First-principles data

CsNa2Sb (R-3m); r²SCAN; hole effective mass (harmonic mean over directions) 0.348 m₀